Within r2SCAN+rVV10, the reaction Si-Si + H2O → Si-OH + H-Si of one molecule with one Si-Si bond in silicon-rich hydrogenated amorphous silicon nitride (SiN:H) with 13% H (modelled as Si52N56H16) (at one 2.58 Å bond picked as typical, with the attacked Si bonded to 3 N and 1 Si, and the leaving Si to 3 N and 1 Si at angles of 100°, 117° and 123° to the bond) (remark: the glass is a bond-switching model; other bonds change too; the highest of 2 saddles) is found to have a zero-point energy correction to the transition-state energy relative to the free gas and the empty glass of -0.04 eV. the gas-phase reaction LaCp2F → LaCp2 + F was studied in a collision-limit estimate on ωB97M-V//PBE0-D3(BJ) (remark: not checked against measurements), where its common logarithm of an upper bound on the high-pressure-limit rate constant in s⁻¹ at 200 °C equals -57.5, its common logarithm of an upper bound on the high-pressure-limit rate constant in s⁻¹ at 300 °C equals -44.7 and its common logarithm of an upper bound on the high-pressure-limit rate constant in s⁻¹ at 400 °C equals -35.7. Within ωB97M-V//ωB97X-D3(BJ), the gas-phase dissociative ionization e⁻ + Nb(NtBu)F3 → NbF3 + NtBu⁺ (rearranged) + 2 e⁻ (remark: not checked against measurements; a ground state's spin is unsure) is found to have a thermochemical threshold at 0 K of 11.51 eV. the elementary step AlH2F* → AlH2* + F* on the Al-terminated (110) surface of γ-TiAl was studied in r2SCAN+rVV10//rev-vdW-DF2 (remark: the same calculation in rev-vdW-DF2 missed its lab check; a bond is so stretched that an adsorbate may be little more than its pieces; the slab's lower magnetic state isn't used), where its activation energy from the adsorbed reactant equals 0.68 eV. Within rev-vdW-DF2, a 7-layer stack of MoSe2 in AbA BcB CaC AbA BcB CaC AbA stacking (sites lettered from the bottom, anions in capitals) (remark: not checked against measurements) is found to have a VBM relative to the vacuum level above of -5.302 eV and an E_CBM − E_vac (top side) of -4.553 eV. Within HSE06 on r2SCAN geometries, an O atom (bonded to 2 Ga and 2 Zn; to 2 Ga and 1 Zn without the defect; 3.10 Å from the defect) at an O vacancy holding two H (charge +2; as one H on metal and a hydroxyl; the missing O was bonded to 1 In, 1 Ga and 1 Zn; nearest metals Zn at 1.9 Å, Ga at 2.0 Å, In at 2.5 Å, Ga at 2.7 Å and Ga at 3.1 Å) in amorphous-phase InGaZnO4 (remark: such values missed their lab check; a learned potential made the glass) is found to have a C_Q(¹⁷O) of 2.26 MHz. Within r2SCAN on r2SCAN+rVV10 geometries, a Sn atom (bonded to 4 C) of gaseous tetraethyltin (SnEt4) (molecule in vacuo) is found to have a Sn Bader charge (ground state) of 1.48 e and a final-state Bader charge of Sn, including the core-hole charge of 1.54 e. The 10 O atoms (those within 4 Å of the defect) at interstitial H (charge -1; as H on metal; nearest metals Ga at 1.6 Å, Ga at 2.4 Å, Zn at 2.4 Å, Zn at 2.9 Å and In at 3.2 Å) in a-In–Ga–Zn–O with cation ratio In:Ga:Zn = 5:1:6 was studied in r²SCAN (remark: not checked against measurements; a learned potential made the glass; usually not the lowest form at this charge; without the cell's charged background, about 0.2 eV higher per unit of positive charge), where its initial-state ⟨E_B(defect) − E_B(no defect)⟩ for the O 1s level of the same atoms equals -0.10 eV.